| formula | case | method | remark | harmonic wavenumber (intensity-weighted mean) [cm-1] |
|---|---|---|---|---|
| α-cristobalite SiO2(101) slab bearing 4.9 single silanols (≡Si-OH) per square nanometer of surface | band of the antisymmetric C-H stretch of CH3 bonded to C (12 modes per cell) at the reacting site after the step O-H* + Hf(OiPr)4 → O-Hf(OiPr)3* + iPrOH, 1.6 nm² cell | rev-vdW-DF2 | such values missed their lab check in r2SCAN+rVV10; the product may have lower forms | 3011 |